DFT results

[DFT-PBEsol] Ge₂PbSiN₄O₂ (P1, no. 1) (remark: doubtful: the cell and its end members may not have kept one structure): mixing energy relative to GeSiN₂O and GePbN₂O in the Cm structure = -6.663 meV per atom